Simulation summary

compound & case & method & remark & result \\
\hline
dried amorphous SiO2, with strained, exposed Si and 1.4 free OH per nm² & N atom (bonded to 3 C, and to Si of the surface) of intact adsorbed NMe3, coverage 0.69 per nm² & PBEsol ΔSCF on r2SCAN+rVV10 geometries & its lab check passed, but had no case like this; one small patch, and a learned potential made the glass; the surface is metastable, as it has a lower form & nitrogen 1s ionisation energy referred to the adsorbate-free surface's vacuum level after calibration against a single measured line 407.42 eV \\
NH$_2$/NH-terminated a-Si$_3$N$_4$ (4.3 NH$_2$ nm⁻², 4.3 NH nm⁻²) & surface N atom (bonded to 3 Si, and to W of the adsorbate; 1.5 Å below the adsorbate-free surface's top heavy atom) beside intact adsorbed WF6, at a coverage of 0.86/nm² & HSE06 ΔSCF on r2SCAN+rVV10 geometries & its lab check passed, but had no case like this; one small patch, and a learned potential made the glass; the surface is metastable, as it has a lower form; partly dissociated, with a bond stretched by over 18% & nitrogen 1s ionisation energy referred to the adsorbate-free surface's vacuum level after calibration against a single measured line 402.41 eV; N 1s chemical shift referenced to the substrate's own N 1s line 1.33 eV \\